r2SCAN-D4/SMD//B3LYP-D4 run on hydrolysis of the Si–N bond in the silicon nitride cluster model SiF3-NHSi(NH2)3 by water in aqueous solution, 3 further explicit waters, in pure water, associative path (remark: this method missed its lab check) finished: ΔG of the product complex vs. separated reactants (25 °C) = -61.6 kJ/mol